First-principles data

Mn5Ti(PO4)6 (space group P1) | r2SCAN+U | electron mass 3° off the [110] direction: 0.84 m_e | electron mass 4° off the [1−10] direction: 0.92 m_e | electron effective mass m<sub>e</sub>* at 3° from the (001) normal: 27 m_e